Calculated properties

At the r2SCAN level, Y₂Rh₆Al₃B in P6̄m2, #187 shows an enthalpy of formation of -0.87 eV atom⁻¹.
At the MS1 level, UPt₄Au in F4̄3m, #216 shows an enthalpy of formation of -0.54 eV atom⁻¹.
At the PBEsol level, Ti₂Co₇ in C2/m, #12 (remark: doubtful: it relaxed to a cell whose proportions differ from the given one's by over 8%) shows an enthalpy of formation of -0.20 eV atom⁻¹.
According to PBEsol+D3(BJ), silver tetracyanoborate (AgBC₄N₄) in P4̄3m, #215 has an enthalpy of formation of 0.40 eV atom⁻¹.